First-principles data

hexagonal lanthanum oxide (space group P-3m1), diffusion of interstitial Zr, charge state +2, unpaired electrons: 2; HSE06; migration barrier (within the (0 0 1) plane): 1.88 eV
Cu2InAlSeS3 (space group P1), (100) surface, ending in S over In, from the bulk band edges; r2SCAN; electron affinity: 4.4 eV